Simulation summary

Ca4PSe2Cl (space group I4/mmm, no. 139) by HSE06 hybrid DFT → crystal density 3.102 g/cm^3, average nearest-neighbor distance ⟨dNN⟩ 2.870 Å, lattice parameter a 5.848 Å, c 12.04 Å, mean distance between the phosphorus site and the 6 closest atoms 2.874 Å
KLi2Ag3O6 (space group C2/m) by r2SCAN meta-GGA → crystal density 4.915 g/cm^3, average nearest-neighbor distance ⟨dNN⟩ 2.062 Å, lattice parameter a 10.55 Å, length of lattice vector b 11.00 Å, c 6.532 Å, conventional-cell β 122.6 degrees
MgLi8 (space group I4/mmm, no. 139) by r2SCAN meta-GGA → crystal density 0.710 g/cm^3, average nearest-neighbor distance ⟨dNN⟩ 3.032 Å, lattice parameter a 9.581 Å, c 4.070 Å, mean distance between the lithium site and the 12 closest atoms 3.091 Å
VCo4Ge6 (space group I-42m, no. 121) by r2SCAN meta-GGA → crystal density 7.610 g/cm^3, average nearest-neighbor distance ⟨dNN⟩ 2.317 Å, lattice parameter a 6.090 Å, c 8.500 Å, mean distance between the vanadium site and the 16 closest atoms 3.033 Å
SnTe2 (space group P63mc) by r²SCAN+rVV10 → crystal density 6.515 g/cm^3, average nearest-neighbor distance ⟨dNN⟩ 2.971 Å, lattice parameter a 4.162 Å, c 12.71 Å, mean distance between the tin site and the 6 closest atoms 2.974 Å
WTiS4 (space group P-6m2, no. 187) by rev-vdW-DF2 → crystal density 5.413 g/cm^3, average nearest-neighbor distance ⟨dNN⟩ 2.422 Å, lattice parameter a 3.237 Å, c 12.17 Å, mean distance between the titanium site and the 6 closest atoms 2.414 Å
Sr2Zn3GaSn4 (space group P-4m2, no. 115) by r2SCAN meta-GGA → crystal density 6.118 g/cm^3, average nearest-neighbor distance ⟨dNN⟩ 2.877 Å, lattice parameter a 4.732 Å, c 11.10 Å, mean distance between the Zn site and its first-shell neighbors 2.763 Å
Na2TaBr6 (space group Fm-3m, no. 225) by r2SCAN meta-GGA → crystal density 4.263 g/cm^3, average nearest-neighbor distance ⟨dNN⟩ 2.796 Å, lattice parameter a 10.32 Å, mean distance between the sodium site and the 12 closest atoms 3.651 Å
Hf2MnPt9 (space group P4/mmm, no. 123) by r2SCAN meta-GGA → crystal density 19.07 g/cm^3, average nearest-neighbor distance ⟨dNN⟩ 2.796 Å, lattice parameter a 3.983 Å, c 11.90 Å, mean distance between the hafnium site and the 12 closest atoms 2.820 Å
MnGe2SeTe2 (space group I4/mmm, no. 139) by r2SCAN meta-GGA (remark: not the ground state) → crystal density 5.983 g/cm^3, average nearest-neighbor distance ⟨dNN⟩ 2.779 Å, lattice parameter a 4.142 Å, c 17.29 Å, mean distance between the manganese site and the 6 closest atoms 2.895 Å
Pd4In3Sn2Sb (space group P3m1) by r2SCAN meta-GGA → crystal density 8.778 g/cm^3, average nearest-neighbor distance ⟨dNN⟩ 2.731 Å, lattice parameter a 4.283 Å, c 13.45 Å, mean distance between the palladium site and the 8 closest atoms 2.779 Å
CuAsTe (space group Pbcn, no. 60) by r2SCAN meta-GGA → crystal density 5.952 g/cm^3, average nearest-neighbor distance ⟨dNN⟩ 2.413 Å, lattice parameter a 12.36 Å, length of lattice vector b 7.069 Å, c 20.39 Å, mean distance between the tellurium site and the 4 closest atoms 2.571 Å
Y2CoMoO6 (space group R-3) by DFT (PBEsol) (remark: not the ground state) → crystal density 6.357 g/cm^3, average nearest-neighbor distance ⟨dNN⟩ 2.034 Å, lattice parameter a 5.591 Å, c 12.41 Å, mean distance between the molybdenum site and the 6 closest atoms 1.986 Å
Cs3RhH6 (space group Fm-3m, no. 225) by HSE06 hybrid DFT → crystal density 4.433 g/cm^3, average nearest-neighbor distance ⟨dNN⟩ 2.115 Å, lattice parameter a 9.128 Å, mean distance between the H site and its first-shell neighbors 1.670 Å
ordered In0.75Ga0.25Te0.25Se0.75 (space group Pm, no. 6), Pm chemical order, 33% hetero-pairs by rev-vdW-DF2 → crystal density 5.366 g/cm^3, average nearest-neighbor distance ⟨dNN⟩ 2.658 Å, lattice parameter a 7.026 Å, length of lattice vector b 4.078 Å, c 16.94 Å, conventional-cell β 96.95 degrees
Ge2MnReO6 (space group Fm-3m, no. 225) by DFT (PBEsol) (remark: doubtful) → crystal density 7.165 g/cm^3, average nearest-neighbor distance ⟨dNN⟩ 2.057 Å, lattice parameter a 7.647 Å, mean distance between the germanium site and the 12 closest atoms 2.704 Å
Hf3TiCu6 (space group Amm2) by r2SCAN meta-GGA → crystal density 10.61 g/cm^3, average nearest-neighbor distance ⟨dNN⟩ 2.647 Å, lattice parameter a 4.506 Å, length of lattice vector b 4.507 Å, c 14.87 Å, mean distance between the copper site and the 10 closest atoms 2.738 Å
Nb6Zn7 (space group R-3m, no. 166) by r2SCAN meta-GGA → crystal density 8.399 g/cm^3, average nearest-neighbor distance ⟨dNN⟩ 2.594 Å, lattice parameter a 5.050 Å, c 27.27 Å, mean distance between the Zn site and its first-shell neighbors 2.727 Å
Mg7FeO8 (space group P4/mmm, no. 123) by r2SCAN meta-GGA → crystal density 3.936 g/cm^3, average nearest-neighbor distance ⟨dNN⟩ 2.090 Å, lattice parameter a 4.196 Å, c 8.481 Å, mean distance between the iron site and the 6 closest atoms 2.127 Å
Fe14AlPb (space group Cmmm) by DFT (PBEsol) → crystal density 8.932 g/cm^3, average nearest-neighbor distance ⟨dNN⟩ 2.429 Å, lattice parameter a 5.883 Å, length of lattice vector b 8.034 Å, c 7.993 Å, mean distance between the lead site and the 8 closest atoms 2.548 Å
Ag3O2 (space group R-3m, no. 166) by DFT (PBEsol) → crystal density 7.412 g/cm^3, average nearest-neighbor distance ⟨dNN⟩ 2.013 Å, lattice parameter a 6.425 Å, c 6.686 Å, mean distance between the silver site and the 2 closest atoms 2.013 Å
LuCr4C4 (space group I4/m, no. 87) by DFT (PBEsol) → crystal density 7.767 g/cm^3, average nearest-neighbor distance ⟨dNN⟩ 1.957 Å, lattice parameter a 7.728 Å, c 3.086 Å, mean distance between the lutetium site and the 8 closest atoms 2.521 Å
RhGa (space group P2_13, no. 198), biaxial ε∥ = -1%, (001) plane by r2SCAN meta-GGA → crystal density 10.31 g/cm^3, average nearest-neighbor distance ⟨dNN⟩ 2.511 Å, shortest center-to-vertex distance in the Ga coordination polyhedron 2.511 Å, longest Ga bond length in the first coordination shell 3.003 Å, strain perpendicular to the (001) plane 1.006 %
zinc antimonate (space group C2/m, no. 12) by r2SCAN meta-GGA → crystal density 6.136 g/cm^3, average nearest-neighbor distance ⟨dNN⟩ 1.934 Å, lattice parameter a 9.911 Å, length of lattice vector b 3.826 Å, c 6.504 Å, conventional-cell β 117.3 degrees; vs observed: ZnSb2O6 (ordoñezite, P42/mnm): density 6.635 g/cm³
Pd2Co13 (space group P-1) by r2SCAN meta-GGA → crystal density 9.480 g/cm^3, average nearest-neighbor distance ⟨dNN⟩ 2.456 Å, lattice parameter a 5.614 Å, length of lattice vector b 5.691 Å, c 6.185 Å, mean distance between the cobalt site and the 12 closest atoms 2.523 Å
KNaCu2S2 (space group Pnnm) by r2SCAN meta-GGA → crystal density 3.543 g/cm^3, average nearest-neighbor distance ⟨dNN⟩ 2.533 Å, lattice parameter a 6.854 Å, length of lattice vector b 8.899 Å, c 3.893 Å
TiAgBr6 (space group P-1, no. 2) by r2SCAN meta-GGA → crystal density 4.203 g/cm^3, average nearest-neighbor distance ⟨dNN⟩ 2.511 Å, lattice parameter a 5.974 Å, length of lattice vector b 6.948 Å, c 7.099 Å, mean distance between the Br site and its first-shell neighbors 2.552 Å
TbOF (space group Cmme) by DFT (PBEsol) → crystal density 9.133 g/cm^3, average nearest-neighbor distance ⟨dNN⟩ 2.291 Å, lattice parameter a 4.787 Å, length of lattice vector b 4.834 Å, c 6.094 Å, mean distance between the terbium site and the 9 closest atoms 2.398 Å; vs observed: TbOF (phase not stated): density 7.89 g/cm³
Cu2CdSnS2Se2 (space group Pc, no. 7) by HSE06 hybrid DFT → crystal density 5.213 g/cm^3, average nearest-neighbor distance ⟨dNN⟩ 2.397 Å, lattice parameter a 6.898 Å, length of lattice vector b 8.131 Å, c 8.115 Å, conventional-cell β 125.7 degrees
BaSiCl6 (space group Fm-3m) by HSE06 hybrid DFT → crystal density 2.164 g/cm^3, average nearest-neighbor distance ⟨dNN⟩ 2.314 Å, lattice parameter a 10.51 Å, mean distance between the Cl site and its first-shell neighbors 2.210 Å
K2CdH4 (space group I4/mmm, no. 139) by DFT (PBEsol) → crystal density 2.891 g/cm^3, average nearest-neighbor distance ⟨dNN⟩ 2.243 Å, lattice parameter a 4.074 Å, c 13.47 Å, mean distance between the cadmium site and the 6 closest atoms 2.030 Å
Ir2MnZn5 (space group I4/mmm) by DFT (PBEsol) → crystal density 11.87 g/cm^3, average nearest-neighbor distance ⟨dNN⟩ 2.656 Å, lattice parameter a 5.313 Å, c 7.593 Å, mean distance between the manganese site and the 12 closest atoms 2.666 Å